Simulation summary

When a (110)-oriented Ni4Al3Ge surface (No. 229) (slab: large) is calculated with r²SCAN, the r2SCAN-calculated chlorine adsorption energy ΔE_Cl is -1.04 eV, the E_ads of OH (r2SCAN) is -0.70 eV and the E_ads(Cl) − E_ads(OH) (r²SCAN) is -0.34 eV. We ran HSE on Sr4Bi6O19 (I23) and found that its cell volume per atom is 15.9 Å³/atom. We ran HSE on NaLiTiCl6 (No. 148) and found that its computed Eg^dir is 3.75 eV. We ran r²SCAN+U on Ba4Sr2Mg2MnZrMo2O18 (No. 71) and found that its net spin moment is 0.00 μ_B/atom. We ran r²SCAN on the hydrogen interstitial in VCrB8 (No. 47) (remark: in a cell of 20 atoms) and found that its interstitial hydrogen binding energy is -1.24 eV and its V(host + one H atom) − V(host) is 3.5 Å^3. We ran r²SCAN on a (213)-oriented TiSi2 surface (No. 139) and found that its work function φ is 4.29 eV. Experimentally, TiSi2 (Fddd) has a work function of 3.95 eV. When a (0001)-oriented ilmenite-type LiTaO3 surface is calculated with r²SCAN+rVV10, the surface energy σ is 0.47 J/m². When CoPd7 (No. 139) is calculated with RPBE (remark: on (114)), the Cdl (RPBE) is 16.2 μF/cm² and the PZC (RPBE) is 0.21 V. When SrAg2GeS4 (No. 23) is calculated with r²SCAN+rVV10, the crystallographic density Dx is 4.73 g/cm^3, the E_hull (compound itself excluded from the hull) is -23 meV atom⁻¹ and the crystal binding energy relative to isolated atoms is 3.97 eV atom⁻¹. In the lab, SrAg2GeS4 (tetragonal, I-42m) shows a density of 4.688 g/cm³ (calculated from X-ray cell). When a (001)-oriented Zn2ScTi2TaO10 surface (No. 57) is calculated with r²SCAN, the surface energy σ is 1.02 J/m². When ZrNi2Cd3 (No. 227) is calculated with r²SCAN, the net spin moment is 0.00 μ_B/atom. When ordered In0.5Al0.5S (No. 140) is calculated with r²SCAN+rVV10, the E_f is -0.93 eV atom⁻¹. When ordered Sn0.25Ge0.5Si0.25 (No. 7) is calculated with HSE, the computed Eg^dir is 0.90 eV and the computed band gap including spin-orbit coupling is 0.79 eV. We ran r²SCAN on CsWO3F (No. 2) and found that its cell volume per atom is 18.6 Å³/atom. When Ga2Te3 (I-42d) is calculated with r²SCAN+rVV10, the modulus of elasticity in shear is 21 GPa and the E is 53 GPa. We ran r²SCAN+rVV10 on BiAlSnO6 (P42nm) and found that its net spin moment is 0.00 μ_B/atom. We ran r²SCAN+rVV10 on CdBe2Se3 (No. 43) and found that its net spin moment is 0.00 μ_B/atom. When Ni2Zn3Sn2 (No. 194) is calculated with r²SCAN, the crystallographic density Dx is 7.52 g/cm^3, the E_hull (compound itself excluded from the hull) is 112 meV atom⁻¹, the crystal binding energy relative to isolated atoms is 2.97 eV atom⁻¹ and the Fermi-level density of states is 0.37 per eV per atom. When a (001)-oriented Cs2LiAgTe2 surface (No. 115) is calculated with HSE06, as a correction to r²SCAN+rVV10, the ionization potential from the HSE06 hybrid functional is 2.28 eV and the HSE06 electron affinity of the most stable surface is 0.16 eV. When Zr7VNi8As8 (No. 6) (without spin polarization) is calculated with r²SCAN, the crystallographic density Dx is 8.10 g/cm^3, the crystal binding energy relative to isolated atoms is 5.24 eV atom⁻¹ and the Fermi-level density of states is 0.459 per eV per atom. We ran r²SCAN+rVV10 on KBi2 (P4/nmm) and found that its E_f is -0.24 eV atom⁻¹. We ran r²SCAN+rVV10 on KMoO3 (No. 221) and found that its computed electronic band gap is 0.00 eV. When the (100) surface of SrCaN (F-43m) is calculated with r²SCAN+rVV10, the surface energy σ is 0.56 J/m². When MnO (No. 136) is calculated with r²SCAN, the net spin moment is 0.00 μ_B/atom.